r2SCAN meta-GGA run on TiNbW₂N₄ (Amm2), neutral V_W center (site 1 of 2), 24-atom cell finished: mean radial shift ⟨Δr⟩ of the defect's first neighbours (negative if inward) = 0.124 Å, largest displacement magnitude among host-lattice atoms = 0.159 Å
r2SCAN meta-GGA run on Sr₂Cu₃Se₂O₂ (I4/mmm), neutral V_Cu center (4-fold site), 36-atom cell finished: mean radial shift ⟨Δr⟩ of the defect's first neighbours (negative if inward) = 0.157 Å, largest displacement magnitude among host-lattice atoms = 0.157 Å
r2SCAN meta-GGA run on Rb₂Cd₂OSe₂ (C2/m), neutral V_O center, 28-atom cell finished: mean radial shift ⟨Δr⟩ of the defect's first neighbours (negative if inward) = -0.605 Å, largest displacement magnitude among host-lattice atoms = 0.605 Å
DFT (PBEsol) run on BaAg₂SiSTe₃ (P1), neutral V_Ag center (site 2 of 2), 32-atom cell finished: mean radial shift ⟨Δr⟩ of the defect's first neighbours (negative if inward) = -0.009 Å, largest displacement magnitude among host-lattice atoms = 0.295 Å
r2SCAN meta-GGA run on TiCu3S4 (I-42m), neutral S vacancy, 32-atom cell finished: mean radial shift ⟨Δr⟩ of the defect's first neighbours (negative if inward) = 0.594 Å, largest displacement magnitude among host-lattice atoms = 1.040 Å
r2SCAN meta-GGA run on YAgCuIn (F4̄3m), neutral Cu_Ag center, 32-atom cell finished: mean radial shift ⟨Δr⟩ of the defect's first neighbours (negative if inward) = -0.065 Å, largest displacement magnitude among host-lattice atoms = 0.077 Å
r2SCAN meta-GGA run on Re₃P₄ (P1̄), neutral V_P center (next to 5 Re), 35-atom cell finished: mean radial shift ⟨Δr⟩ of the defect's first neighbours (negative if inward) = 0.057 Å, largest displacement magnitude among host-lattice atoms = 0.111 Å
r2SCAN meta-GGA run on ZrZn₃ (P6₃/mmc), neutral V_Zr center, 24-atom cell finished: mean radial shift ⟨Δr⟩ of the defect's first neighbours (negative if inward) = -0.151 Å, largest displacement magnitude among host-lattice atoms = 0.392 Å
r2SCAN meta-GGA run on Hf₂AlN MAX phase, neutral Al_Hf center, 32-atom cell finished: mean radial shift ⟨Δr⟩ of the defect's first neighbours (negative if inward) = -0.086 Å, largest displacement magnitude among host-lattice atoms = 0.095 Å
r²SCAN+rVV10 run on Mo₃VTe₈ (P6̄m2), neutral v_Mo center (site 1 of 2), 36-atom cell finished: mean radial shift ⟨Δr⟩ of the defect's first neighbours (negative if inward) = -0.020 Å, largest displacement magnitude among host-lattice atoms = 0.021 Å
HSE06 hybrid DFT run on Li₂MnSiO₄ (Pmn2₁), neutral V_O center (site 3 of 3), 32-atom cell (remark: doubtful: a label or description may not fit the structure that was computed) finished: mean radial shift ⟨Δr⟩ of the defect's first neighbours (negative if inward) = -0.129 Å
r2SCAN meta-GGA run on Sn5Ge3Si6 (P1), neutral Si vacancy (next to 1 Ge and 3 Si), 28-atom cell finished: mean radial shift ⟨Δr⟩ of the defect's first neighbours (negative if inward) = -0.599 Å, largest displacement magnitude among host-lattice atoms = 2.268 Å